According to MGGAC, LaInSe2 [R3m] has a theoretical band gap E_g of 1.56 eV.
According to RPA@r2SCAN, VTa2SiC4 [R3m] has an E_f of -0.26 eV/atom.
According to r2SCAN+D3(BJ), NbV2S2Se4 [P3m1] (spins ferromagnetic) has a theoretical band gap E_g of 0.00 eV.
At the hybrid DFT (HSE06) level, Cu3AuS2 [R32] (+3% uniaxial strain parallel to [0001]) shows a theoretical band gap E_g of 1.79 eV.
According to vdW-DF-C09, Zr5SSe5Te4 [P3m1] has a density of states within about 0.4 eV of the Fermi energy of 0.297 states/eV per atom.
According to DFT (r2SCAN), V3AlN [Cmcm] has a volume of 11.9 Å3/atom.
At the N12 level, MgNi2O3 [Immm] shows a total magnetic moment per atom of 0.63 μB per atom.
At the HSEsol level, BaSrY2O5 [P-1] (biaxially strained by +1.5% in the (001) plane) shows a theoretical minimum vertical band gap of 4.704 eV.
Measurements on XeF2 (I4/mmm) find a formation enthalpy of -163 kJ/mol (solid, 298 K). At the PET-MAD-S 1.6 (machine-learned potential) level, xenon(II) fluoride [I4/mmm] (remark: doubtful: it includes the strain energy of another functional's geometry) shows an E_f of -0.57 eV/atom.
According to hybrid DFT (HSE06), Na2InAlTe4 [I-4] has an average electron effective mass of 0.24 m_e.
According to TPSS, TiMn4Mo [F-43m] has an E_f of -0.15 eV/atom.
According to hybrid DFT (HSE06), LaOs2Ga2C [P4/mmm] has a K_0 of 178 GPa.
At the DFT (PBEsol) level, La2YIn3Se6 [C2/m] shows an orientationally averaged effective hole mass (harmonic average) of 0.240 m_e, a G_VRH of 21.12 GPa, an E_VRH of 53.78 GPa, a VRH Poisson's ratio of 0.273 and a speed of sound (longitudinal, polycrystalline) of 3.473 km/s.
At the DFT (r2SCAN) level, MoCo7 [P-6m2] (remark: doubtful) shows a density of states within about 0.2 eV of the Fermi energy of 1.061 states/eV per atom, a spin polarisation in the vicinity of the Fermi level of -27.26 %, a G_VRH of 83.94 GPa, an E_VRH of 221.8 GPa, an elastic constant C11 of 359.6 GPa and an elastic constant C12 of 204.2 GPa.
At the PET-MAD-S 1.6+D3(BJ) (machine-learned potential) level, Ga3AlSe3S [P3m1] (biaxially strained by +1.5% in the (0001) plane) shows a volume of 24.2 Å3/atom.
At the LDA (VWN) level, tantalum(III) nitride [P6_3mc] shows a density of states within about 0.2 eV of the Fermi energy of 0.223 states/eV per atom.